PET-MAD, in a cluster expansion on structures that the potential relaxed and DFT didn't run on Mg3In2N (space group P-3m1), pair: In Mg (remark: not scaled to DFT) finished: ordering energy from an MLIP-based cluster expansion, scaled to DFT = 213 meV/atom